Calculated properties

Si-centred dangling bond with O₂Si back-bonds near the interface of SiO$_{2}$ grown on Si(111), 1.4 Å into the amorphous SiO2 from interface 1, total charge 0, reaction: Si• + HCl → Si-Cl + H / HSE06 (remark: one path at one site in one model; an end point may not be fully relaxed; not checked against measurements) / reaction energy from separated reactants to separated products: 0.04 eV
unsaturated bond on a Ga atom bonded to three N atoms, close to the interface of SiO$_{2}$ on the polar faces of GaN, 0.7 Å into the GaN from interface 1, the Ga face, (0001), of GaN against SiO2, total charge 0, reaction: Ga• + H2 → Ga-H + H / RPBE (remark: one path at one site in one model; not checked against measurements) / reaction energy from separated reactants to separated products: 1.53 eV
Ge dangling bond back-bonded to three Ge atoms near the GeO$_{2}$/Ge(001) interface, 1.5 Å into the Ge from interface 2, total charge 0, reaction: Ge• + HF → Ge-F + H / HISS (remark: one path at one site in one model; not checked against measurements) / reaction energy from separated reactants to separated products: 1.29 eV